crystal & symmetry & system & method & remark & result \\
\hline
Hf4BN2 & Cmcm & (001) surface & RPBE & on (001), next to Hf & RPBE activation energy for CO* dissociation 0.66 eV; dissociative chemisorption energy of CO with fragments on neighbouring sites at the RPBE level -4.21 eV; CO dissociation TS energy (RPBE) -1.756 eV \\
monoclinic monocalcium aluminate & P2$_{1}$/m & compare: mixture & RPBE against the same mixture relaxed again & - & ΔE$_{RPBE}$ vs. competing-phase mixture 49 meV/atom \\
cubic ordered Ga$_{0.875}$Al$_{0.125}$P & F$\bar{4}$3m & - & DFT-r2SCAN & - & ε$_{∞}$ (r2SCAN) 9.13 \\
triclinic V$_{8}$PtMg$_{7}$O$_{16}$ & P$\bar{1}$ & - & DFT-HSE06 & - & maximum atomic magnetic moment μ$_{max}$ 2.16 μ_B; J$_{s}$ 0.00 T; energy of the lowest non-ferromagnetic order relative to the ferromagnetic state -218 meV per magnetic atom \\